| compound | symmetry | case | expt. | functional | remark | result |
|---|---|---|---|---|---|---|
| monoclinic Ca2Cu2Mg | No. 15 | - | - | r2SCAN+rVV10 | - | bulk modulus 43 GPa |
| monoclinic Ba3Br8K2 | No. 5 | spin-restricted | - | DFT-r2SCAN | - | calculated least direct gap 5.06 eV |
| orthorhombic Ag2CdS3SeSi | No. 31 | - | - | r2SCAN+rVV10 | - | mean surface energy of the equilibrium shape 0.46 J/m²; flatness of the equilibrium shape 1.367 |
| SrPd6Sb4 | P-6m2 | neutral Sb vacancy | - | DFT-r2SCAN | - | change of the net moment by a vacancy 0.00 μB |
| K4Bi2O5 | P-1 | - | - | DD-r2SCANH with spin-orbit coupling | - | calculated band gap 4.93 eV |
| tetragonal Nb5Si3 | No. 140 | dilute Pt impurity | - | DFT-r2SCAN | - | heat of solution of Pt -1.48 eV; heat of solution of Pt at saturation 0.07 eV; change of volume by one atom of Pt 3.3 Å³ |
| triclinic Co3HgMg4O32P8Sr4 | No. 1 | - | - | r2SCAN+U | - | density 4.19 g/cm³; energy above competing phases 24 meV/atom |
| Pd3Sb | Pmmn | (012) surface | - | DFT-r2SCAN | - | surface energy 1.11 J/m² |
| ClK | - | - | formation enthalpy = -436 kJ/mol (standard enthalpy) | DFT-r2SCAN | - | formation energy -2.24 eV per atom |
| hexagonal MnNiGa | P63/mmc | - | - | DFT-r2SCAN | - | energy of the cheapest swap of two unlike atoms 1.14 eV |
| monoclinic N3ReSr2 | No. 15 | (1 0 -1) facet | - | DFT-r2SCAN | - | work function 2.20 eV |
| monoclinic Nd2O4 | No. 12 | (1 1 -1) facet | - | DFT-r2SCAN | 4f levels left out | ionization potential 5.29 eV |
| rhombohedral Hf4La3NdO14 | No. 166 | start: HSE06 | - | G₀W₀@HSE06 | 4f levels left out | least direct gap by G0W0 from HSE06 6.74 eV; excess of the least direct gap over the band gap by G0W0 from HSE06 0.00 eV |
| orthorhombic BaSc2Te4 | No. 62 | - | - | DFT-HSE06 | - | calculated least direct gap 1.04 eV |
| monoclinic BaBi2Ga | No. 15 | - | - | r2SCAN+rVV10 | - | net magnetic moment 0.00 μB per atom |
| Ba2GeO4 | Pna21 | - | - | DFT-r2SCAN | - | shear modulus 31 GPa; Young's modulus 81 GPa |
| fcc Fe | - | - | - | DFT-r2SCAN | - | formation energy 0.10 eV per atom |
| Ti8CN7 | Fm-3m | dilute W solute | - | DFT-r2SCAN | - | heat of solution of W 1.12 eV; heat of solution of W at saturation 1.47 eV; change of volume by one atom of W 1.2 Å³ |
| triclinic CuGd3O6 | No. 2 | - | - | DFT-HSE06 | - | calculated band gap 2.25 eV |
| orthorhombic BiClO3Ti | No. 62 | - | - | DFT-HSE06 | - | volume 17.6 Å³ per atom |
| HfRh3B | Pm-3m | - | - | DFT-PBEsol | - | density 12.19 g/cm³; energy above competing phases 48 meV/atom; states at Fermi level 0.02 per eV per atom |
| monoclinic CaGaLiN2 | No. 14 | - | - | DFT-r2SCAN | - | calculated band gap 2.80 eV |
| rhombohedral C3Mg2Ti5 | No. 166 | - | - | DFT-r2SCAN | - | volume 14.4 Å³ per atom |
| orthorhombic B4HfTa2 | No. 71 | (1 1 4) facet | - | DFT-r2SCAN | - | surface energy 3.40 J/m² |